GGA-PBE run on K2O (P-3, no. 147), substitutional chlorine on the oxygen site (Cl(O)) (6-fold site), substituted fraction x = 1/9 finished: substitutional energy = 0.01 eV
rSCAN run on SnPtSSe3 (P3m1, no. 156), substitutional antimony on the sulfur site (Sb(S)), substituted fraction x = 1/4 (remark: doubtful: it includes the strain energy of another functional's geometry) finished: substitutional energy = 1.57 eV
r²SCAN run on InGa2AsSb2 (I-4m2, no. 119), substitutional cadmium on the indium site (Cd(In)), substituted fraction x = 1/5 (remark: doubtful) finished: substitutional energy = 0.52 eV
GGA-PBEsol run on Co3NiSi8 (Fmmm, no. 69), substitutional ruthenium on the cobalt site (Ru(Co)) (site 2 of 2), substituted fraction x = 1/6 (remark: doubtful: it includes the strain energy of another functional's geometry) finished: substitutional energy = 0.70 eV
LDA run on GeSiS4 (I-4), Cl substituting for S, 1 in 20 (remark: doubtful: it includes the strain energy of another functional's geometry) finished: substitutional energy = 0.47 eV
GGA-PBEsol run on Na3AgO (R-3m, no. 166), substitutional copper on the silver site (Cu(Ag)), substituted fraction x = 1/7 finished: substitutional energy = 0.79 eV
GGA-PBEsol run on YPtBi (F-43m), Ag substituting for Bi, 1 in 8 (remark: doubtful: it includes the strain energy of another functional's geometry) finished: substitutional energy = 1.98 eV
PET-OMat-S (machine-learned potential) run on Zr2CN (R-3m), Cl substituting for C, 1 in 8 finished: substitutional energy = 1.12 eV
PET-OMat-S+D3(BJ) (machine-learned potential) run on CdZnSSe (Pmm2, no. 25), substitutional phosphorus on the sulfur site (P(S)), substituted fraction x = 1/8 finished: substitutional energy = 1.96 eV
GGA-PBEsol run on Ge6Si (C2/m, no. 12), substitutional bismuth on the germanium site (Bi(Ge)) (site 4 of 6), substituted fraction x = 1/36 (remark: doubtful: it includes the strain energy of another functional's geometry) finished: substitutional energy = 1.33 eV
GGA-PBE run on LaRu2Al2B (P4/mmm), Pt substituting for Ru, 1 in 8 (remark: doubtful: it includes the strain energy of another functional's geometry) finished: substitutional energy = -0.24 eV
PBE+D3(BJ) run on InGaSe2 (Pm, no. 6), substitutional cadmium on the gallium site (Cd(Ga)) (site 3 of 4), substituted fraction x = 1/8 finished: substitutional energy = 0.81 eV